When Cd substituting for Al in BaCuZnAl (R3m) (1 in 8) is calculated with DFT-PBEsol, the substitutional energy is 0.35 eV.